DFT results

orthorhombic Y$_{3}$Ge$_{5}$ (001)/B2 NdCd (110) interface; r2SCAN+rVV10; work of separation: 1.99 J m-2; shortest interfacial contact distance: 2.67 Å; interfacial contact potential: 0.88 eV
P63/mmc TiSe(10-10) on P63/mmc Zr(10-10); r2SCAN+rVV10; work of separation: 2.54 J m-2; shortest interfacial contact distance: 2.56 Å; interfacial contact potential: 0.15 eV
monoclinic Pb$_{2}$O$_{3}$ (10-2)/wurtzite-derived Mg$_{2}$PN$_{3}$ (100) interface; r2SCAN+rVV10; work of separation: 1.34 J m-2; shortest interfacial contact distance: 1.95 Å; interface dipole Δ: 0.81 eV
C2/m ZnV2O6(10-1) on P63mc InN(10-10); r2SCAN+rVV10; work of separation: 1.12 J m-2; shortest interfacial contact distance: 1.97 Å; interface dipole Δ: 1.03 eV
Ag(001) on ReB2(11−20) (rhenium diboride structure); r2SCAN+rVV10; work of separation: 2.77 J m-2; adhesion energy W$_{ad}$ (capped at twice the metal's surface energy): 2.59 J m-2; wetting angle: 0 °; vertical distance across the interface: 2.07 Å
CsCl-type TiTc (111)/trigonal BaMg$_{2}$As$_{2}$ (0001) interface; r2SCAN+rVV10 (remark: this method failed a lab check: work of separation); work of separation: 2.93 J m-2
fluorite-type PtIn$_{2}$ (110)/rock-salt ThGe (100) interface; r2SCAN+rVV10; work of separation: 1.88 J m-2; shortest interfacial contact distance: 2.69 Å; interfacial contact potential: 0.64 eV
Be(0001) on B-ended TaB2(0001) (aluminium diboride structure); r2SCAN+rVV10; work of separation: 2.66 J m-2; adhesion energy W$_{ad}$ (capped at twice the metal's surface energy): 2.66 J m-2; wetting angle: 71 °; vertical distance across the interface: 1.67 Å
rutile-type IrO$_{2}$ (101)/rhombohedral IrF$_{3}$ (11-20) interface; r2SCAN+rVV10 (remark: this method failed a lab check: work of separation); work of separation: 3.10 J m-2
Sn (100) on top of ReB$_{2}$ (11−20); r2SCAN+rVV10; work of separation: 2.52 J m-2; adhesion energy W$_{ad}$ (capped at twice the metal's surface energy): 1.19 J m-2; wetting angle: 0 °; vertical distance across the interface: 2.12 Å
Ir(001) on LaInO3(100) (orthorhombic perovskite structure); r2SCAN+rVV10 (remark: this method failed a lab check: a work of adhesion's change between two substrates); work of separation: 2.43 J m-2; adhesion energy W$_{ad}$ (capped at twice the metal's surface energy): 2.43 J m-2; wetting angle: 108 °
orthorhombic InS (100)/monoclinic Zn$_{2}$V$_{2}$O$_{7}$ (021) interface; r2SCAN+rVV10; work of separation: 0.51 J m-2; shortest interfacial contact distance: 2.12 Å; interface dipole Δ: 0.25 eV
Al (001) on top of WSi$_{2}$ (101); r2SCAN+rVV10; work of separation: 2.42 J m-2; adhesion energy W$_{ad}$ (capped at twice the metal's surface energy): 2.39 J m-2; wetting angle: 0 °; vertical distance across the interface: 1.66 Å
tetragonal Na$_{3}$PaF$_{8}$ (001)/hexagonal ZnO (11-20) interface; r2SCAN+rVV10; work of separation: 0.76 J m-2; shortest interfacial contact distance: 2.15 Å; interface dipole Δ: -3.17 eV
cubic CdS (100)/orthorhombic Sb$_{2}$S$_{3}$ (100) interface; r2SCAN+rVV10; work of separation: 0.31 J m-2; shortest interfacial contact distance: 2.68 Å; interface dipole Δ: 0.42 eV
I4/mmm CaO2(001) on Pnma Sr3GeO(010); r2SCAN+rVV10; work of separation: 2.04 J m-2; shortest interfacial contact distance: 2.26 Å; interface dipole Δ: 0.94 eV
trigonal La$_{2}$O$_{3}$ (0001)/tetragonal Ba$_{2}$HfS$_{4}$ (001) interface; r2SCAN+rVV10; work of separation: 0.72 J m-2; shortest interfacial contact distance: 2.58 Å; interface dipole Δ: 0.29 eV
monoclinic ZrTe$_{3}$ (001)/tetragonal Ba$_{2}$CaWO$_{6}$ (110) interface; r2SCAN+rVV10 (remark: this method failed a lab check: work of separation); work of separation: 0.43 J m-2
R3m MoS2(0001) on Cmc21 BaMgF4(010); r2SCAN+rVV10; work of separation: 0.31 J m-2; shortest interfacial contact distance: 2.98 Å; interface dipole Δ: 0.11 eV
Pm-3m LaPd3(110) on F-43m CdSe(110); r2SCAN+rVV10 (remark: this method failed a lab check: work of separation); work of separation: 1.87 J m-2
tetragonal BaTiO$_{3}$ (100)/tetragonal BaSrTi$_{2}$O$_{6}$ (110) [perovskite (100)] interface; r2SCAN+rVV10; work of separation: 2.63 J m-2; shortest interfacial contact distance: 2.03 Å
trigonal TiSe$_{2}$ (0001)/cubic CaTe (100) interface; r2SCAN+rVV10 (remark: this method failed a lab check: work of separation); work of separation: 0.34 J m-2
Co(0001) on SiC(110) (zinc blende structure); r2SCAN+rVV10 (remark: this method failed its lab check); work of separation: 3.57 J m-2; adhesion energy W$_{ad}$ (capped at twice the metal's surface energy): 3.57 J m-2; wetting angle: 66 ° [expt.: Co on SiC: work of adhesion = 1.696 J/m² (ceramic, 1803 K, liquid metal with 42.1 at% Si, hot-pressed SiC, sessile drop contact angle)]
tetragonal CrO$_{2}$ (100)/cubic ScAl$_{3}$ (100) interface; r2SCAN+rVV10; work of separation: 3.75 J m-2; shortest interfacial contact distance: 1.74 Å; interfacial contact potential: 2.03 eV